Calculated properties

Formula	Symmetry	System	Theory	γ_surf [J m⁻²]
Rb2PdSe2	Immm	(011) slab, terminated by Rb over Se	r2SCAN+rVV10	0.37
NbW5	Cmmm	(110) slab, terminated by half a plane of Nb over W	r²SCAN	3.66